At the revPBE level, Ag4CuAl5 in P-6m2 (under uniaxial strain of -2.25% in the [0001] direction) (remark: doubtful) shows an energy difference ΔE with respect to the unstrained lattice of 4.429 meV/atom.

According to LCBOP (force field), a nanosheet of C (biaxial in-plane strain ε = -1.6%) has an energy difference ΔE with respect to the unstrained lattice of 18.07 meV/atom and an average in-plane stress (tensile positive) of -7.251 N/m.

According to PBE0, WS2 in P63/mmc (under uniaxial strain of +3% in the [11-20] direction) (remark: doubtful: it includes the strain energy of another functional's geometry) has an energy difference ΔE with respect to the unstrained lattice of 13.12 meV/atom.

At the DFT-PBE level, InP (under uniaxial strain of -1.5% in the [110] direction) shows an energy difference ΔE with respect to the unstrained lattice of 1.599 meV/atom and a uniaxial stress (+ tensile, − compressive) of -1.290 GPa.

At the MACE-MPA-0 (machine-learned potential) level, PtPd2NiSi4 in Pm (+1.5% biaxial strain in (001), no Poisson relaxation) shows an energy difference ΔE with respect to the unstrained lattice of 6.396 meV/atom and a mean biaxial stress (tension positive) of 4.593 GPa.

At the PET-OMat-S+D3(BJ) (machine-learned potential) level, a sheet of HfNBr (+1% biaxial strain in its plane) shows an energy difference ΔE with respect to the unstrained lattice of 2.703 meV/atom and an average in-plane stress (tensile positive) of 1.761 N/m.

According to PET-MAD-S 1.6 (machine-learned potential), WO3 in P4/nmm (under biaxial strain of -0.8% in the (001) plane) has an energy difference ΔE with respect to the unstrained lattice of 2.141 meV/atom and a mean biaxial stress (tension positive) of -3.087 GPa.

According to AM05, BaFe2S4 in I4/m (under uniaxial strain of -1.5% in the [001] direction) has an energy difference ΔE with respect to the unstrained lattice of 2.533 meV/atom and a uniaxial stress (+ tensile, − compressive) of -2.785 GPa.

At the PET-OMat-S (machine-learned potential) level, Ba2VRuO6 in P4/mmm (+2.4% shear strain between [100] and [001]) shows an energy difference ΔE with respect to the unstrained lattice of 2.203 meV/atom and a σ_shear of 2.270 GPa.

At the DFT-PBE level, In2GaAsSb2 in P3m1 (+2% uniaxial strain along [1-100], other dimensions held) shows an energy difference ΔE with respect to the unstrained lattice of 2.734 meV/atom and a uniaxial stress (+ tensile, − compressive) of 1.413 GPa.

At the MACE-MPA-0 (machine-learned potential) level, Ba2TaRuO6 in P4/mmm (under uniaxial strain of -1% in the [100] direction) shows an energy difference ΔE with respect to the unstrained lattice of 0.870 meV/atom and a uniaxial stress (+ tensile, − compressive) of -2.014 GPa.

According to GFN1-xTB (tight binding), Ga5AlP6 in Cm (-1% uniaxial strain along [010]) has an energy difference ΔE with respect to the unstrained lattice of 0.714 meV/atom and a uniaxial stress (+ tensile, − compressive) of -1.045 GPa.

At the SevenNet-l3i5+D3(BJ) (machine-learned potential) level, CaCl2 in Fm-3m (under biaxial strain of +1% in the (001) plane) shows an energy difference ΔE with respect to the unstrained lattice of 1.614 meV/atom and a mean biaxial stress (tension positive) of 1.028 GPa.

At the PET-MAD-S 1.6 (machine-learned potential) level, AuCu3-type LaPd3 (under biaxial strain of -1% in the (001) plane) shows an energy difference ΔE with respect to the unstrained lattice of 2.034 meV/atom and a mean biaxial stress (tension positive) of -1.789 GPa.

According to PBE+D3(BJ), In2GaAs3 in Imm2 (under biaxial strain of +2% in the (001) plane) has an energy difference ΔE with respect to the unstrained lattice of 4.906 meV/atom and a mean biaxial stress (tension positive) of 1.472 GPa.

According to PET-OMat-S+D3(BJ) (machine-learned potential), α-MnSO4 (under biaxial strain of +0.75% in the (100) plane) has an energy difference ΔE with respect to the unstrained lattice of 0.384 meV/atom and a mean biaxial stress (tension positive) of 0.679 GPa.